DFT results

Task: estimate the r2SCAN+rVV10 result for the etch step CF3I(g) → CF3 (on 1 Ga) + I (on 1 Ga), where the CF3 is held only through its F, with no bond from its C to the surface (CF3I breaking its C-I bond) on pristine GaN(10-10) (0.99 nm² surface cell) (remark: so low a frequency is only rough).
Answer: lower bound on the transition state's imaginary frequency 34 cm-1

Task: estimate the PBEsol on r2SCAN geometries result for the recoil ejection of S from the surface of S-substituted monoclinic HfO2(-111) (0.8 S/nm² on O sites, starting from the bare surface) (outermost S atom with 3 S-Hf bonds to the surface, recoil along the outward surface normal, 1.31 nm² cell, 0 K) (remark: not checked against measurements).
Answer: frozen-atom removal energy (to take neutral S far away with every atom frozen) 7.99 eV

Task: estimate the PBEsol ΔSCF on r2SCAN geometries result for S(O) in monoclinic Ga2O3 (charge +4, on the O site with 3 Ga at 1.84 to 1.94 Å, atom: O with 1 S at 1.58 Å and 1 Ga at 1.98 Å, 1.6 Å from the defect) (remark: such values missed their lab check; metastable, as the same atoms form a lower defect).
Answer: core-level O 1s binding-energy shift (relative to the same site in the perfect crystal) 3.39 eV and core-level O 1s binding-energy shift (relative to the mean over O's sites in the perfect crystal) 3.17 eV

Task: estimate the RPBE on r2SCAN geometries result for Pt_W in a-W64B20N16 (site average) (remark: not checked against measurements; a learned potential made the glass; sites were chosen for an easy hop of the host's atom).
Answer: binding energy to a neighbouring W vacancy (positive if they attract) 0.33 eV, barrier to hop into a neighbouring W vacancy 0.40 eV and activation energy of the vacancy hop relative to W's own (barrier difference less binding) -0.69 eV

Q: What does r²SCAN give for H(i) in alpha-BeO (total magnetic moment 0 μB for q = +1 and 1 μB for q = 0, metastable configuration at q = +1) (remark: one charge is never the lowest (negative U); one vibration describes it poorly; such values missed their lab check)?
A: The Huang Rhys factor (charge +1, from the geometry of charge 0) is 19, the effective phonon energy (charge +1, along the +1/0 configuration coordinate) is 204 meV, the effective phonon energy (charge 0, along the +1/0 configuration coordinate) is 106 meV and the emission width at 0 K (hole capture at charge 0) is 0.73 eV.

Q: What does LAK on r2SCAN geometries give for an O atom (bonded to 2 In and 1 Ga; 2.95 Å from the defect) at an O vacancy (charge +2; the missing O was bonded to 3 In and 1 Ga; nearest metals In at 2.3 Å, Ga at 2.4 Å, In at 2.6 Å, In at 2.8 Å and In at 3.8 Å) in amorphous ternary oxide containing indium and gallium in a mole ratio of 1 to 1 (remark: such values missed their lab check; a learned potential made the glass)?
A: The quadrupole coupling C_Q of ¹⁷O is 5.19 MHz.

Q: What does LDA on r2SCAN+rVV10 geometries give for an unsupported 8-cation-layer Hf0.5Zr0.5O2 (011) slab cleaved from the antipolar Pbca phase (indices based on a 10.0 × 5.2 × 5.1 Å unit cell, layered Hf/Zr ordering, 3 adsorbed H2O per face, 73 Å² surface cell) (remark: not checked against measurements; sensitive to the arrangement of H)?
A: The magnitude of the difference between its faces' vacuum levels is 0.10 eV.

Q: What does RPBE ΔSCF on r2SCAN+rVV10 geometries give for a surface Rh atom (bonded to H and 9 Rh, and to C of the adsorbate; 0.2 Å above the adsorbate-free surface's top heavy atom) beside the adsorbed product of the step OMe* → H2C=O* + H* (earlier: OMe is adsorbed alone) on pristine Rh(111) (coverage 1.01 × 10¹⁴ cm⁻²) (remark: the product may have lower forms)?
A: The core-level Rh 3d5/2 binding energy (from the Fermi level, calibrated to one measured line) is 307.06 eV and the core-level Rh 3d5/2 binding-energy shift (relative to the substrate's own line) is -0.16 eV.

Task: estimate the r²SCAN result for an In atom (neighbours O at 2.07, 2.11, 2.11, 2.18 and 2.31 Å; nearest metal In at 3.27 Å; 2.18 Å from the defect) at an O vacancy (charge +2; the missing O was bonded to 3 In and 1 Zn; nearest metals In at 2.2 Å, In at 2.4 Å, In at 2.4 Å, Zn at 2.9 Å and Ga at 3.5 Å) in a-InGaZnO (In:Ga:Zn = 2:1:1) (remark: not checked against measurements; a learned potential made the glass; includes a lasting rearrangement of the glass; without the cell's charged background, about 0.2 eV higher per unit of positive charge; with the core hole its sign may differ).
Answer: initial-state In 1s binding-energy shift (relative to its element's mean in the defect-free film) 0.40 eV and initial-state In 1s binding-energy shift (relative to the same atom without the defect) 0.65 eV

Task: estimate the HSE result for S on N's site next to Ti on Al's site in wurtzite AlN [P63mc] (charge 0, spin 1, about C3v symmetry, nucleus: Al with 4 N at 1.89 to 1.93 Å, 4.35 Å from the atom with the most spin) (remark: the isotropic part lacks core polarization).
Answer: isotropic ²⁷Al hyperfine coupling a -2.24 MHz and axial ²⁷Al hyperfine coupling b (A∥ = a + 2b) -0.04 MHz

Q: What does DD-PBE0 on HSE06 geometries give for Ni on Hf's site in HfSiO4 [I41/amd] (charge -2, spin 1, about C2v symmetry, nucleus: O with 1 Si at 1.61 Å, 1 Ni at 2.07 Å and 1 Hf at 2.18 Å, 2.07 Å from the atom with the most spin, mean of 2 alike)?
A: The isotropic ¹⁷O hyperfine coupling a is -23.2 MHz, the axial ¹⁷O hyperfine coupling b (A∥ = a + 2b) is -3.18 MHz, the quadrupole coupling eQVzz/h of ¹⁷O is 3.14 MHz and the net spin on the atom (in its Voronoi cell) is 0.027 electrons.

Q: What does rev-vdW-DF2 give for CH4 adsorbed on (110)-oriented, Al/Rh-terminated RhAl after prior adsorption of 7.9 CH3 per nm² (surface cell area 1.01 nm²)?
A: The C-H bond length within the adsorbate is 1.10 Å.